Task: estimate the LDA result for the neutral V_{Al} defect (site 2 of 2) in In3GaAl2P6 [Pm] (24-atom supercell).
Answer: total spin moment ms of the cell 1.08 μB and largest local magnetic moment (spin contribution) 0.437 μB